DFT results

Q: What does DFT-HSE06 give for IrNi (R-3m)?
A: The theoretical band-gap energy is 0.00 eV.